Simulation summary

DFT-PBEsol gives monoclinic FeNi₂Te₄ [C2/m] (+0.5% biaxial strain in the (100) plane) a D(E) averaged from about 0.2 eV below to about 0.2 eV above EF of 0.811 states/eV per atom, an electron spin polarization in an energy window around EF of -11.73 %, a largest single-site spin moment (m_max) of 0.462 μB, a strain energy per atom of 0.438 meV atom⁻¹ and a ⟨σ∥⟩ (tension positive) of 0.738 GPa.

DFT (r2SCAN) gives tetragonal Ru₂Co₂Ag [I4mm] a D(E) averaged from about 0.2 eV below to about 0.2 eV above EF of 1.066 states/eV per atom, an electron spin polarization in an energy window around EF of -17.21 % and a largest single-site spin moment (m_max) of 1.965 μB.

HSEsol gives orthorhombic La₂AuCu [Pmc2₁] a D(E) averaged from about 0.2 eV below to about 0.2 eV above EF of 0.410 states/eV per atom.

optB88-vdW gives Lu6CN2 [C2/m] a D(E) averaged from about 0.2 eV below to about 0.2 eV above EF of 0.539 states/eV per atom.

DFT (r2SCAN) predicts that tetragonal Mo2B [I4/mcm] (+1% uniaxial strain along [001], other dimensions held) has a D(E) averaged from about 0.2 eV below to about 0.2 eV above EF of 0.642 states/eV per atom, a strain energy per atom of 1.819 meV atom⁻¹ and a uniaxial stress σ (positive in tension) of 4.723 GPa.

AM05 gives tetragonal TiNbSn₂As₂ [P4mm] (+3% biaxial strain in the (001) plane) a D(E) averaged from about 0.2 eV below to about 0.2 eV above EF of 0.421 states/eV per atom.

DFT (LDA) predicts that cubic MoRhCoCu [F4̄3m] (remark: not the ground state) has a D(E) averaged from about 0.2 eV below to about 0.2 eV above EF of 1.079 states/eV per atom, a Fermi-surface average of vF of 1.962 10⁵ m/s and a largest single-site spin moment (m_max) of 0.000 μB.

DFT (r2SCAN) gives tetragonal RhAg₃Cu₄ [I4/mmm] a D(E) averaged from about 0.2 eV below to about 0.2 eV above EF of 0.311 states/eV per atom, a modulus of rigidity (Hill average) of 29.28 GPa, a VRH-averaged elastic modulus E of 82.19 GPa, a single-crystal elastic constant C11 of 217.3 GPa, a single-crystal elastic constant C12 of 72.43 GPa and a single-crystal elastic constant C13 of 141.9 GPa.

DFT (r2SCAN) predicts that Co3Si [P63/mmc] (-1.5% uniaxial strain along [1-100]) has a D(E) averaged from about 0.2 eV below to about 0.2 eV above EF of 0.900 states/eV per atom, a strain energy per atom of 2.889 meV atom⁻¹ and a uniaxial stress σ (positive in tension) of -6.123 GPa.

hybrid DFT (HSE06) predicts that hexagonal Nb₆CuAsP [P6̄] (-1.2% biaxial strain in the (0001) plane) has a D(E) averaged from about 0.2 eV below to about 0.2 eV above EF of 0.696 states/eV per atom, a strain energy per atom of 2.794 meV atom⁻¹ and a ⟨σ∥⟩ (tension positive) of -2.520 GPa.

mBEEF gives tetragonal LaCoGe [P4/nmm] (-1.5% biaxial strain in the (001) plane) a D(E) averaged from about 0.2 eV below to about 0.2 eV above EF of 0.517 states/eV per atom, an electron spin polarization in an energy window around EF of 17.88 % and a largest single-site spin moment (m_max) of 0.596 μB.

LAK predicts that tetragonal MgSc₄Co₅ [P4/mmm] has a D(E) averaged from about 0.2 eV below to about 0.2 eV above EF of 0.328 states/eV per atom.